Calculated properties

| Compound | Space group | System | Method | Result |
|---|---|---|---|---|
| yttrium oxyselenide (Y₂O₂Se) | P3̄m1 | - | PBEsol, with HSE06's band energies | hole transport relaxation time τh 13 fs; μp ∥ c (uniaxial crystal) 7 cm² V⁻¹ s⁻¹; μp along the axis of maximum hole mobility, from full matrix elements 45 cm² V⁻¹ s⁻¹; magnitude of the Seebeck coefficient at a hole concentration of 10¹⁸ cm⁻³ in that model 440 μV/K; valence-band DOS mass m*_DOS based on HSE06 band energies 0.96 m_0; μe ⊥ c (tetragonal, trigonal or hexagonal) 53 cm² V⁻¹ s⁻¹ |
| magnesium metaborate (MgB₂O₄) | Pbcn | temperature: 300 | hybrid DFT (HSE06) | lattice thermal conductivity along the c axis at 300 K (BTE, HSE06) 4.22 W/m·K |
| cubic hafnium(IV) nitride | - | - | r2SCAN+rVV10 | magnetic moment 0.00 μB/atom |
| Nb₂Sb₂₄O₄₁ | P222 | (1 0 1)-oriented surface | DFT (r2SCAN) | surface energy per unit area 0.16 J/m^2 |